{"compound": "α-cristobalite SiO2(101) surface with a single-silanol density of 4.9 nm⁻²", "system": "reaction Y-O-H* + HfCl4 → Y-O-HfCl3* + HCl (next cycle's ligand exchange; following O-H* + YCp3 → O-Y(C5H5)2* + CpH and then O-Y(C5H5)2* + H2O → O-Y(C5H5)(OH)* + CpH and then O-Y(C5H5)(OH)* + H2O → O-Y(OH)2* + CpH; the grafted Y is bonded to three O and one OH of the surface), surface supercell of 1.63 nm²", "method": "HSE06-D3(BJ)//r2SCAN+rVV10", "remark": "r2SCAN+rVV10 missed its lab check on barriers; a surface group had already gained or lost an atom, unlike in the equation; no saddle was found; the starting fragment isn't quite the equation's", "activation energy from the adsorbed state [eV]": 1.95}